DFT results

When a surface Ti atom (bonded to 3 N, and to O of the adsorbate; 0.7 Å above the adsorbate-free surface's top heavy atom) beside reacted H2O2 (split into O (on Ti) and H2O (with no bond to the surface)) on NH/TiN(111) (1 ML, bulk-continuation N sites) (coverage 1.08 per nm²) is calculated with r2SCAN ΔSCF on r2SCAN+rVV10 geometries (remark: its lab check passed, but had no case like this; an idealized termination; other products may be lower), the Ti 2p3/2 BE shift from the substrate signal is 0.65 eV, the Ti 2p3/2 CLS in the initial-state approximation, relative to the substrate peak is -0.88 eV and the Ti 2p3/2 core-level shift from the substrate line (final-state part only) is 1.53 eV.

We ran PBEsol ΔSCF on r2SCAN+rVV10 geometries on a Ti atom (in Cl2HOTi; bonded to O and 2 Cl, and to 2 O of the surface) of the adsorbed product of the step O-TiCl3* + H2O → O-TiCl2(OH)* + HCl (earlier: TiCl4 binds at O-H and loses Cl as HCl) on hydroxylated (001) surface of anatase TiO2 with 4.7 terminal OH groups per nm² (coverage 0.78 per nm²) (remark: its lab check passed, but had no case like this; the real surface's full reconstruction is left out; the product may have lower forms; less sure for a transition metal in a compound) and found that its Ti 2p3/2 BE shift from the substrate signal is -0.12 eV.